Computed values

| compound | space group | case | method | result | measured |
|---|---|---|---|---|---|
| tetragonal ordered ZnSe₀.₂S₀.₈ | I-4, no. 82 | - | HSE06+D3 | net magnetization 0.00 μB/atom | - |
| raspite (PbWO₄) | - | - | DD-RSH-CAM with spin-orbit coupling | calculated DD-RSH-CAM direct–fundamental gap difference E_g,dir − E_g 0.04 eV | - |
| tetragonal sodium gallium sulfide NaGaS₂ | I-42d, no. 122 | - | HSE06 | calculated lowest direct bandgap 3.81 eV; volumetric mass density 2.81 g/cc; E_hull (compound itself excluded from the hull) -38 meV/atom | - |
| orthorhombic intermetallic SrYCu₁₀ | Pmmm, no. 47 | - | r2SCAN | enthalpy of formation -0.12 eV atom⁻¹ | - |
| orthorhombic strontium copper oxide SrCu₂O₃ | Cmmm, no. 65 | - | r²SCAN+U | bulk modulus B 108 GPa | - |
| monoclinic rubidium sodium holmium iodide RbNa₂HoI₆ | C2, no. 5 | - | r²SCAN+rVV10 | shear modulus μ 5 GPa; E 13 GPa | - |
| tetragonal lithium magnesium indium telluride LiMg₂InTe₄ | I-42m, no. 121 | - | a fit to the RPA's screening (on r²SCAN's bands) | inverse screening radius 1.09 Å⁻¹ | - |
| AgZnInTe3 | I-42d | - | r2SCAN | enthalpy of formation -0.43 eV atom⁻¹ | - |
| hexagonal hafnium manganese germanide HfMnGe | P-62m, no. 189 | - | r²SCAN, with independent particles | thin-film extinction coefficient (k) at λ = 365 nm 2.27; real part of the film's complex refractive index at 365 nm 2.78 | - |
| spinel MgSc₂Te₄ | - | (100) facet | r2SCAN | specific surface energy 0.48 J/m² | - |
| rhombohedral Al₄C₃ | - | - | evGW0 | calculated band gap 2.48 eV | band gap 2.0 eV (approximate value) |
| tetragonal calcium mercury cadmium selenide CaHgCd₂Se₄ | I-42m, no. 121 | - | phonons at Γ and the response to a field (r²SCAN+rVV10) | relative permittivity ε_r (static, AMSET input) 10.6; polar phonon effective energy ħω_eff 18 meV | - |